Simulation summary

fluorine-on-oxygen substitutional defect in amorphous indium-gallium-zinc oxide (In:Ga:Zn molar ratio of 2:2:1), charge +1, as a fluoride ion, with F bonded to Ga at 1.94 Å, Ga at 1.99 Å, In at 2.54 Å by DFT-r2SCAN (remark: a learned potential made the glass) → highest defect-mode frequency in the harmonic, fixed-host approximation 416 1/cm, AIM charge q(F) of that atom -0.79 e
O_i defect in amorphous In-Zn oxide, cation ratio In:Zn = 1:1, charge -2, as an oxide ion, with O bonded to In at 2.08 Å, In at 2.09 Å, In at 2.12 Å by DFT-r2SCAN (remark: a learned potential made the glass) → highest defect-mode frequency in the harmonic, fixed-host approximation 599 1/cm, AIM charge q(O) of that atom -1.29 e
substitutional F on the O site in amorphous In-Ga-O (In:Ga = 1:2), charge -1, as a fluoride ion, with two electrons trapped near it, with F bonded to Ga at 1.95 Å, In at 2.17 Å, In at 2.28 Å by DFT-r2SCAN (remark: a learned potential made the glass; the ion has left its site, so it's more like an interstitial near a neutral vacancy) → highest defect-mode frequency in the harmonic, fixed-host approximation 448 1/cm, AIM charge q(F) of that atom -0.80 e
fluorine-on-oxygen substitutional defect in amorphous indium-gallium-zinc oxide (In:Ga:Zn molar ratio of 3:1:1), charge -1, as a fluoride ion, with two electrons trapped near it, with F bonded to Zn at 1.98 Å, In at 2.22 Å by DFT-r2SCAN (remark: a learned potential made the glass; the ion has left its site, so it's more like an interstitial near a neutral vacancy; in a larger cell the conduction band may take its electrons) → highest defect-mode frequency in the harmonic, fixed-host approximation 395 1/cm, AIM charge q(F) of that atom -0.81 e
interstitial oxygen in amorphous indium gallium zinc oxide (In:Ga:Zn = 3:2:1), charge -2, as an oxide ion, with O bonded to Zn at 1.92 Å, In at 2.09 Å, In at 2.12 Å by DFT-r2SCAN (remark: a learned potential made the glass) → highest defect-mode frequency in the harmonic, fixed-host approximation 586 1/cm, AIM charge q(O) of that atom -1.28 e
interstitial oxygen in amorphous indium gallium zinc oxide (In:Ga:Zn = 1:3:6), charge -2, as an oxide ion, with O bonded to Ga at 1.84 Å, Zn at 1.98 Å, Ga at 2.00 Å, Zn at 2.48 Å by DFT-r2SCAN (remark: a learned potential made the glass) → highest defect-mode frequency in the harmonic, fixed-host approximation 611 1/cm, AIM charge q(O) of that atom -1.32 e
F on O's site in amorphous In-Ga-Zn oxide (In:Ga:Zn = 1:1:4), charge +1, as a fluoride ion, with F bonded to Ga at 1.95 Å, Zn at 2.06 Å, Zn at 2.18 Å by DFT-r2SCAN (remark: a learned potential made the glass) → highest defect-mode frequency in the harmonic, fixed-host approximation 354 1/cm, AIM charge q(F) of that atom -0.79 e
substitutional chlorine impurity (Cl_O) in amorphous InGaZnO4, charge +1, as a chloride ion, with Cl bonded to Zn at 2.23 Å, Zn at 2.50 Å, Zn at 2.52 Å by DFT-r2SCAN (remark: a learned potential made the glass) → highest defect-mode frequency in the harmonic, fixed-host approximation 269 1/cm, AIM charge q(Cl) of that atom -0.62 e
F_i defect in amorphous In-Ga oxide, cation ratio In:Ga = 1:5, total charge -1, fluoride configuration, F bonded 2.15 Å from one In and 2.30 Å from another by DFT-r2SCAN (remark: a learned potential made the glass) → highest defect-mode frequency in the harmonic, fixed-host approximation 364 1/cm, AIM charge q(F) of that atom -0.80 e
F on O's site in amorphous In-Zn oxide (In:Zn = 1:2), charge +1, as a fluoride ion, with F bonded to Zn at 1.99 Å, In at 2.13 Å, In at 2.26 Å by DFT-r2SCAN (remark: a learned potential made the glass) → highest defect-mode frequency in the harmonic, fixed-host approximation 401 1/cm, AIM charge q(F) of that atom -0.79 e
nitrogen-on-oxygen substitutional defect in amorphous indium-gallium-zinc oxide (In:Ga:Zn molar ratio of 1:1:2), q = -1, nitride configuration, d(N–Ga) = 1.87 Å, d(N–Zn) = 1.89, 1.95, 2.00 Å by DFT-r2SCAN (remark: a learned potential made the glass) → highest defect-mode frequency in the harmonic, fixed-host approximation 696 1/cm, AIM charge q(N) of that atom -1.57 e
Cl_i defect in amorphous In-Zn oxide, cation ratio In:Zn = 2:1, charge -1, as a chloride ion, with Cl bonded to Zn at 2.43 Å, In at 2.55 Å by DFT-r2SCAN (remark: a learned potential made the glass) → highest defect-mode frequency in the harmonic, fixed-host approximation 244 1/cm, AIM charge q(Cl) of that atom -0.66 e
interstitial O in amorphous In-Ga-Zn oxide (In:Ga:Zn = 1:4:1), charge -2, as an oxide ion, with O bonded to Ga at 1.84 Å, Ga at 1.96 Å, In at 2.06 Å by DFT-r2SCAN (remark: a learned potential made the glass) → highest defect-mode frequency in the harmonic, fixed-host approximation 624 1/cm, AIM charge q(O) of that atom -1.30 e
interstitial oxygen in amorphous indium gallium zinc oxide (In:Ga:Zn = 2:1:1), charge -2, as an oxide ion, with O bonded to Zn at 1.93 Å, Ga at 2.02 Å, In at 2.29 Å, In at 2.41 Å by DFT-r2SCAN (remark: a learned potential made the glass) → highest defect-mode frequency in the harmonic, fixed-host approximation 506 1/cm, AIM charge q(O) of that atom -1.29 e
substitutional F on the O site in amorphous In-Ga-O (In:Ga = 1:1), charge: +1, species: fluoride, F neighbors: Ga 1.87 Å, In 2.14 Å by DFT-r2SCAN (remark: a learned potential made the glass) → highest defect-mode frequency in the harmonic, fixed-host approximation 498 1/cm, AIM charge q(F) of that atom -0.79 e
fluorine-on-oxygen substitutional defect in amorphous indium-gallium-zinc oxide (In:Ga:Zn molar ratio of 10:1:1), charge state +1, fluoride ion, F–In bond lengths 2.19, 2.30 and 2.35 Å by DFT-r2SCAN (remark: a learned potential made the glass) → highest defect-mode frequency in the harmonic, fixed-host approximation 336 1/cm, AIM charge q(F) of that atom -0.80 e
interstitial Cl in amorphous In-Zn oxide (In:Zn = 5:1), charge -1, as a chloride ion, with Cl bonded to In at 2.45 Å, In at 2.56 Å by DFT-r2SCAN (remark: a learned potential made the glass) → highest defect-mode frequency in the harmonic, fixed-host approximation 303 1/cm, AIM charge q(Cl) of that atom -0.65 e
Cl_i defect in amorphous In-Ga oxide, cation ratio In:Ga = 3:1, charge -1, as a chloride ion, with Cl bonded to In at 2.58 Å, In at 2.63 Å, In at 2.69 Å, In at 2.95 Å by DFT-r2SCAN (remark: a learned potential made the glass) → highest defect-mode frequency in the harmonic, fixed-host approximation 244 1/cm, AIM charge q(Cl) of that atom -0.66 e
F_i defect in amorphous Ga-Zn oxide, cation ratio Ga:Zn = 1:5, charge state -1, fluoride ion, F–Zn bond lengths 1.98, 2.14 and 2.49 Å by DFT-r2SCAN (remark: a learned potential made the glass) → highest defect-mode frequency in the harmonic, fixed-host approximation 362 1/cm, AIM charge q(F) of that atom -0.81 e
nitrogen-on-oxygen substitutional defect in amorphous indium-gallium-zinc oxide (In:Ga:Zn molar ratio of 1:3:2), charge -1, as a nitride ion, with N bonded to Ga at 1.88 Å, Ga at 1.92 Å, Ga at 2.04 Å, In at 2.21 Å by DFT-r2SCAN (remark: a learned potential made the glass) → highest defect-mode frequency in the harmonic, fixed-host approximation 752 1/cm, AIM charge q(N) of that atom -1.63 e
substitutional nitrogen impurity (N_O) in amorphous In2O3, charge -1, as a nitride ion, with N bonded to In at 2.11 Å, In at 2.18 Å, In at 2.23 Å, In at 2.26 Å by DFT-r2SCAN (remark: a learned potential made the glass; in a larger cell the conduction band may take its electrons) → highest defect-mode frequency in the harmonic, fixed-host approximation 618 1/cm, AIM charge q(N) of that atom -1.48 e
chlorine-on-oxygen substitutional defect in amorphous indium-gallium-zinc oxide (In:Ga:Zn molar ratio of 2:3:1), charge -1, as a chloride ion, with two electrons trapped near it, with Cl bonded to Ga at 2.32 Å, In at 2.49 Å by DFT-r2SCAN (remark: a learned potential made the glass; in a larger cell the conduction band may take its electrons) → highest defect-mode frequency in the harmonic, fixed-host approximation 317 1/cm, AIM charge q(Cl) of that atom -0.65 e
interstitial O in amorphous In-Ga-Zn oxide (In:Ga:Zn = 2:1:2), charge -2, as an oxide ion, with O bonded to Ga at 1.91 Å, Ga at 1.97 Å, Zn at 2.00 Å, Zn at 2.14 Å by DFT-r2SCAN (remark: a learned potential made the glass) → highest defect-mode frequency in the harmonic, fixed-host approximation 608 1/cm, AIM charge q(O) of that atom -1.32 e
substitutional nitrogen impurity (N_O) in amorphous Ga2O3, charge -1, as a nitride ion, with N bonded to Ga at 1.79 Å, Ga at 1.86 Å, Ga at 1.86 Å by DFT-r2SCAN (remark: a learned potential made the glass) → highest defect-mode frequency in the harmonic, fixed-host approximation 922 1/cm, AIM charge q(N) of that atom -1.63 e